DFT results

clean Ru(0001), TiI4 adsorbed, A = 1.01 nm² per cell | r²SCAN+rVV10 | shortest Ti–Ru distance between the molecule and the surface (Ti in the molecule, Ru in the surface): 2.51 angstrom | shortest I–Ru distance between the molecule and the surface (I in the molecule, Ru in the surface): 2.69 angstrom | maximum Ti-I bond elongation upon adsorption: 16 % | net charge of the adsorbed molecule by Bader charge analysis: 0.15 e